crystal & symmetry & theory & result \\
\hline
Cs3In2Br9 & P63/mmc & r2SCAN+rVV10 & rms displacement along one axis at 0 K (Cs) 0.054 Å; rms displacement along one axis at 0 K (In) 0.044 Å; rms displacement along one axis at 0 K (Br) 0.055 Å \\
NdPO$_{4}$ & P2$_{1}$/c & r²SCAN & rms displacement along one axis at 0 K (Nd) 0.032 Å; rms displacement along one axis at 0 K (P) 0.039 Å; rms displacement along one axis at 0 K (O) 0.057 Å \\